{"compound": "TiO2/SiO2 superlattice (rutile phase, (001) stacking)", "system": "P-421m symmetry, alternating blocks of 2 and 2 cation planes, mechanically free", "method": "r2SCAN+rVV10", "remark": "not checked against measurements", "effective coordination number of Si": 5.9, "largest displacement of Si from its ideal site [Å]": 0.05, "largest displacement of O from its ideal site [Å]": 0.14}
{"compound": "Si-doped m-Hf0.5Zr0.5O2 (P21/c), 6.25 cat% Si", "system": "polar-phase (001) in-plane lattice, ε_∥ = -3%, this phase in its lowest-energy epitaxial orientation, single quasirandom Hf15Zr15Si2O64 supercell", "method": "r2SCAN+rVV10", "remark": "the monoclinic phase is strongly distorted", "effective coordination number of Si": 4.8, "mean bond length of Si [Å]": 1.731, "effective coordination number of Hf": 6.4, "mean bond length of Hf [Å]": 2.099, "effective coordination number of Zr": 6.3, "mean bond length of Zr [Å]": 2.110}
{"compound": "ZrO2 in the antipolar Pbca structure with a cation-site Si doping level of 6.25%", "system": "polar-phase (001) in-plane lattice, ε_∥ = +3%, this phase in its lowest-energy epitaxial orientation, single quasirandom Zr30Si2O64 supercell", "method": "r2SCAN+rVV10", "effective coordination number of Si": 3.9, "mean bond length of Si [Å]": 1.674, "effective coordination number of Zr": 6.6, "mean bond length of Zr [Å]": 2.163, "effective coordination number of O": 3.0, "mean bond length of O [Å]": 2.099}
{"compound": "m-HfO2 (P21/c) with Si on 6.25% of cation sites, arranged so the dopants fill neighbouring cation planes in turn, the planes normal to the polar phase's b axis", "system": "Hf30Si2O64 supercell, cell shape and volume relaxed to zero stress", "method": "r2SCAN+rVV10", "effective coordination number of Si": 4.9, "mean bond length of Si [Å]": 1.773, "effective coordination number of Hf": 6.5, "mean bond length of Hf [Å]": 2.113, "effective coordination number of O": 3.1, "mean bond length of O [Å]": 2.074}
{"compound": "Hf0.5Zr0.5O2, antipolar o-phase (Pbca), Si on 3.12% of cation sites, 1.56% of O sites vacant and uncompensated", "system": "fully relaxed Zr16Hf15SiO63 supercell, one special quasi-random structure", "method": "r2SCAN+rVV10", "effective coordination number of Si": 4.7, "mean bond length of Si [Å]": 1.769, "effective coordination number of Hf": 6.7, "mean bond length of Hf [Å]": 2.134, "effective coordination number of Zr": 6.7, "mean bond length of Zr [Å]": 2.145}
{"compound": "O-deficient Si-doped monoclinic HfO2 (P21/c), 3.12% of cations replaced by Si and 1.56% of O sites vacant without charge compensation", "system": "fully relaxed Hf31SiO63 supercell, one special quasi-random structure", "method": "r2SCAN+rVV10", "effective coordination number of Si": 3.0, "mean bond length of Si [Å]": 1.722, "effective coordination number of Hf": 6.6, "mean bond length of Hf [Å]": 2.121, "effective coordination number of O": 3.3, "mean bond length of O [Å]": 2.108}